When ordered Mg0.2Cd0.6Hg0.2O [P1, No. 1] is calculated with DFT-HSE06 (remark: doubtful: the cell and its end members may not have kept one structure), the energy of mixing from MgCd4O5 and MgHg4O5 in the I-4 structure is -3.854 meV/atom.